Calculated properties

TaAlB [Cmcm], (001) surface, 4.6 Å film
functional: HISS
remark: doubtful: it includes the strain energy of another functional's geometry
surface energy: 2.79 J/m²

ZnRhHfSc [F4̄3m, No. 216], nickel at the rhodium position, 1 in 8
functional: DFT (PBEsol)
density of states within about 0.4 eV of the Fermi level: 0.716 states/eV per atom

V₂Ba₂O₅ [P4/mmm, No. 123], neutral vanadium vacancy, 36-atom cell
functional: DFT (r2SCAN)
remark: doubtful
largest spin moment on one atom: 1.658 μB

TiSn4Se10 [C2/m], sheet, 1 layer
functional: r2SCAN+D3(BJ)
electron affinity: 5.70 eV